DFT results

- HfAu5 (No. 12), (110)-oriented surface, 14.4 Å thin film: DFT (LDA) WF 5.11 eV
- CaHf2Ir2 (No. 139), (100)-oriented surface, 6.6 Å thin film: r²SCAN+SOC WF 3.80 eV